Calculated properties

| Crystal | Case | Theory | Remark | Barrier to permeation (highest point of the easiest path through the glass, relative to the free gas) [eV] | Barrier to diffusion (highest point of the easiest path through the glass, relative to the lowest site) [eV] |
|---|---|---|---|---|---|
| amorphous ZrSiO4 | one N2 molecule, at one cell's bottleneck, in a ring of 1 Zr, 6 Si and 7 O atoms, centred 1.69 Å from the nearest atom of the undisturbed glass, closest contact N to O 2.46 Å | PBE0-D3(BJ) on r2SCAN+rVV10 geometries | not checked against measurements; a learned potential made the glass | 2.12 | 2.20 |